gold (Au), point defect W_{Au} by RPBE (remark: the same calculation in PBEsol missed its lab check) -> one third of the trace of the isotropic elastic dipole tensor, Tr(P)/3 (positive if the defect expands the lattice) -1.4 eV
copper (Cu), point defect Si_{Cu} by DFT (r2SCAN) (remark: the same calculation in PBEsol missed its lab check) -> one third of the trace of the isotropic elastic dipole tensor, Tr(P)/3 (positive if the defect expands the lattice) 0.8 eV